Simulation summary

With r2SCAN+rVV10, we obtain for Ga3Se4 in P-1, #2 a formation enthalpy of -0.66 eV per atom.
With r2SCAN, we obtain for Mn7Co11C2 in P42/m a formation enthalpy of -0.02 eV per atom.
With r2SCAN, we obtain for MnAl2Sn in P4_2/mnm, #136 a formation enthalpy of 0.06 eV per atom.
Calculations on Cu7PdO6 in C2/m, #12 with r2SCAN+U yield a formation enthalpy of -0.68 eV per atom.
Calculations on WRe4C2N in P-6m2, #187 with r2SCAN yield a formation enthalpy of -0.09 eV per atom.
With r2SCAN, we obtain for Zr3PtB3 in P2/m, #10 a formation enthalpy of -0.94 eV per atom.
With r2SCAN, we obtain for Ca4Zn2NiO2S5 in C2/m, #12 a formation enthalpy of -1.80 eV per atom.
With r2SCAN, we obtain for Cu5Si2 in Ibam a formation enthalpy of -0.04 eV per atom.
Calculations on BiFe2SbO8 in Imm2, #44 with r2SCAN+U yield a formation enthalpy of -1.48 eV per atom.
Calculations on Na4Al4Si19 in R3c (no spin) with LAK yield a formation enthalpy of 0.03 eV per atom.
With r2SCAN, we obtain for Sc2Mg3Co3 in P4/mmm, #123 a formation enthalpy of -0.08 eV per atom.
Calculations on Sc2Ta3Ir5 in P-3m1 with r2SCAN yield a formation enthalpy of -0.59 eV per atom.
Calculations on Mn3Co2Ge5 in P3m1, #156 with r2SCAN yield a formation enthalpy of -0.07 eV per atom.
Calculations on PtIn2Te5 in P-3m1, #164 with r2SCAN+rVV10 yield a formation enthalpy of -0.38 eV per atom.
With r2SCAN, we obtain for Li2ScGa in F-43m a formation enthalpy of -0.31 eV per atom.
With PBEsol, we obtain for Sr3Cr4O12 in Im-3m a formation enthalpy of -2.29 eV per atom.